{"compound": "B2 ErZn", "space_group": "Pm-3m", "method": "DFT (PBEsol)", "electronic DOS in a window of about ±0.2 eV centered on the Fermi energy [states/eV per atom]": 2.349, "mean Fermi speed [10⁵ m/s]": 1.238, "spin polarization near the Fermi level [%]": -74.91, "largest atomic spin magnetic moment [Bohr magnetons]": 2.435}
{"compound": "monoclinic Al2 As1 In1 Sb2", "space_group": "No. 8", "system": "on the lattice of GaAl2AsSb2", "method": "DFT (PBEsol)", "mean nearest-neighbour (NN) spacing [Å]": 2.513, "mean bond length between the In site and its 4 nearest neighbours [Å]": 2.702}